formula	space group	case	functional	remark	result
ZnMg2STe2	P3m1	neutral Te vacancy (next to 4 Mg), 24-site supercell, all Δμ = 0 relative to the elemental phases	GGA-PBEsol	doubtful: it includes the strain energy of another functional's geometry	E_form 3.1 eV
ordered Sn0.25Si0.75	Pmn21	-	WC	-	mean atomic volume 24 Å3/atom
CuBiS2	Pnma	(100) surface, 15.4 Å film	GGA-PBEsol	-	ionization energy 4.5 eV
W3NbTa	I4mm	(110) surface plane, 9.1 Å thick	GGA-PBE	-	surface formation energy 2.9 J m⁻²